Computed values

Within r²SCAN+rVV10 with HSE06 band edges, cubic PbTiO3(110) with a PdGa(110) overlayer (remark: this method failed a lab check: a barrier's change between two metals on one substrate) is found to have an electron barrier of 0.448 eV and a hole barrier of 2.26 eV. Within r²SCAN with HSE06 band edges, YSi on ZnSe(001) (remark: this method failed a lab check: a barrier's change between two contacts on one III–V crystal; this method failed a lab check: a barrier's change between two nitrides or other such compounds on Si or Ge) is found to have an electron barrier of 0.800 eV and a hole barrier of 1.49 eV. P-3m1 Ti2O(0001) on P-3m1 SrMg2As2(0001) was studied in r²SCAN+rVV10 with HSE06 band edges (remark: this method failed a lab check: a barrier's change between two metals on one substrate), where its electron barrier equals 0.317 eV and its hole barrier equals 1.54 eV. rhombohedral MoS2(0001) with a Ni3S2(10-11) overlayer was studied in r²SCAN+rVV10 with HSE06 band edges (remark: this method failed a lab check: a barrier's change between two metals on one substrate), where its electron barrier equals 0.549 eV and its hole barrier equals 0.862 eV. Within r²SCAN with HSE06 band edges, RuAl deposited on AlGaAs2(001) (remark: this method failed a lab check: a barrier's change between two contacts on one III–V crystal; this method failed a lab check: a barrier's change between two nitrides or other such compounds on Si or Ge) is found to have an electron barrier of 1.08 eV and a hole barrier of 0.659 eV. Within r²SCAN+rVV10 with HSE06 band edges, FeSi(100) with a Ta2Si(211) overlayer (remark: this method failed a lab check: a barrier's change between two metals on one substrate) is found to have an electron barrier of 0.781 eV and a hole barrier of 0.675 eV. Within r²SCAN+rVV10 with HSE06 band edges, tetragonal BaTiO3(100) with an YSi(001) overlayer (remark: this method failed a lab check: a barrier's change between two metals on one substrate) is found to have an electron barrier of 0.0603 eV and a hole barrier of 3.22 eV. SrCaSn(100) with a Ni3Si(110) overlayer was studied in r²SCAN+rVV10 with HSE06 band edges (remark: this method failed a lab check: a barrier's change between two metals on one substrate), where its electron barrier equals 0.352 eV and its hole barrier equals 0.267 eV. Within r²SCAN with HSE06 band edges, Cr deposited on InAlP2(001) (remark: this method failed a lab check: a barrier's change between two contacts on one III–V crystal; this method failed a lab check: a barrier's change between two nitrides or other such compounds on Si or Ge) is found to have an electron barrier of 0.965 eV and a hole barrier of 1.27 eV. 1L-MoSe2/Al(100) was studied in r²SCAN+rVV10 with HSE06 band edges (remark: this method failed a lab check: a barrier's change between two contacts, against spectra), where its electron barrier equals 0.689 eV and its hole barrier equals 1.12 eV. NiGe on Ga2AsSb(001) was studied in r²SCAN with HSE06 band edges (remark: this method failed a lab check: a barrier's change between two contacts on one III–V crystal; this method failed a lab check: a barrier's change between two nitrides or other such compounds on Si or Ge), where its electron barrier equals 0.142 eV and its hole barrier equals 0.270 eV. Within r²SCAN with HSE06 band edges, Cd deposited on SiGe(110) is found to have an electron barrier of 0.859 eV and a hole barrier of 0.175 eV. Sr3SiO(100) with an Ag(110) overlayer was studied in r²SCAN+rVV10 with HSE06 band edges (remark: this method failed a lab check: a barrier's change between two metals on one substrate), where its electron barrier equals 0.722 eV and its hole barrier equals -0.0386 eV. HfGe2 on InGaAs2(110) was studied in r²SCAN with HSE06 band edges (remark: this method failed a lab check: a barrier's change between two contacts on one III–V crystal; this method failed a lab check: a barrier's change between two nitrides or other such compounds on Si or Ge), where its electron barrier equals -0.186 eV and its hole barrier equals 0.705 eV. orthorhombic perovskite BaTiO3(010) with an YbSi2(10-11) overlayer was studied in r²SCAN+rVV10 with HSE06 band edges (remark: this method failed a lab check: a barrier's change between two metals on one substrate), where its electron barrier equals 0.161 eV and its hole barrier equals 3.35 eV. TbN(100) with a TaP(001) overlayer was studied in r²SCAN+rVV10 with HSE06 band edges (remark: this method failed a lab check: a barrier's change between two metals on one substrate; 4f levels left out), where its electron barrier equals 0.0409 eV and its hole barrier equals 0.688 eV. Within r²SCAN with HSE06 band edges, PdSi deposited on Ge(111) is found to have an electron barrier of 0.668 eV and a hole barrier of -0.0153 eV. CuAlSe2(110) with a Fe(110) overlayer was studied in r²SCAN+rVV10 with HSE06 band edges (remark: this method failed a lab check: a barrier's change between two metals on one substrate), where its electron barrier equals 0.798 eV and its hole barrier equals 1.51 eV. BaSe3(100) with a Pd(111) overlayer was studied in r²SCAN+rVV10 with HSE06 band edges (remark: this method failed a lab check: a barrier's change between two metals on one substrate), where its electron barrier equals 1.21 eV and its hole barrier equals 0.645 eV. the a-SiO2/GaN heterojunction was studied in r²SCAN with hybrid band edges (remark: a learned potential made the glass; this method failed a lab check: barrier for electrons), where its electron barrier equals 3.74 eV. Measurements on the interface of GaN with SiO2 find a conduction band offset of 3.6 eV (SiO2's edge is the higher, plasma oxidation of Si, XPS). Within r²SCAN+rVV10 with HSE06 band edges, InGaN2(010) [wurtzite (10-10)] with a Zr5Si3(10-10) overlayer (remark: this method failed a lab check: a barrier's change between two metals on one substrate) is found to have an electron barrier of -0.201 eV and a hole barrier of 1.80 eV. Within r²SCAN+rVV10 with HSE06 band edges, Ca3BN3(110) with a Cu3Al(001) overlayer (remark: this method failed a lab check: a barrier's change between two metals on one substrate) is found to have an electron barrier of 0.494 eV and a hole barrier of 0.797 eV. Within r²SCAN+rVV10 with HSE06 band edges, Fm-3m Ca(100) on Fm-3m LiBr(100) (remark: this method failed a lab check: a barrier's change between two metals on one substrate) is found to have an electron barrier of 1.39 eV and a hole barrier of 4.75 eV. La2SiO5(10-1) with a tetragonal MoO2(001) overlayer was studied in r²SCAN+rVV10 with HSE06 band edges (remark: this method failed a lab check: a barrier's change between two metals on one substrate), where its electron barrier equals 3.19 eV and its hole barrier equals 3.05 eV.